DFT results

Q: What does DFT (PBEsol) give for ordered Pd3Te0.5S0.5 [Amm2, no. 38]?
A: The density of states within about 0.4 eV of the Fermi level is 0.615 states/eV per atom.